Computed values

* Ag4PdNiSn2 in Pm: MACE-MPA-0 (machine-learned potential) lowest optical phonon at the zone centre (negative if imaginary) 49.76 cm⁻¹
* hexagonal CoCu intermetallic in P6_3/mmc: r2SCAN+rVV10 density of states within about 0.2 eV of the Fermi level 0.515 states/eV per atom, mean Fermi velocity 5.350 10⁵ m/s, spin polarisation near the Fermi level -43.84 %, largest spin moment on one atom 1.927 μB
* tetragonal ordered Sc0.5In0.5N in P4/mmm: SevenNet-l3i5+D3(BJ) (machine-learned potential) energy relative to the R-3m order 26.95 meV/atom
* rhombohedral S1 Se1 Sn1 Zn1 in R3m: GGA-PBEsol (remark: doubtful) static permittivity 16